formula	space group	method	result
triclinic C30H28CuN8O6S2	P-1	r2SCAN+rVV10	conduction-band effective mass 35.00 m0
orthorhombic SrPdZn2Ga	Imm2	DFT-r2SCAN	spectral reflectance R(λ) at 450 nm 60 %; spectral reflectance R(λ) at 550 nm 69 %; spectral reflectance R(λ) at 633 nm 72 %; spectral reflectance R(λ) at 650 nm 71 %
rhombohedral Na4CeTb3S8	R-3m	DFT-r2SCAN	Tb–S nearest-neighbor distance 2.76 angstrom; Ce–S nearest-neighbor distance 2.83 angstrom; Na–S nearest-neighbor distance 2.89 angstrom
cubic Ba2ScCmO6	Fm-3m	DFT-r2SCAN	σ_abs/V for a small spherical nanoparticle in water at λ = 400–700 nm 5.0 μm²/μm³; σ_abs/V for a small spherical nanoparticle in water at λ = 700–1350 nm 14 μm²/μm³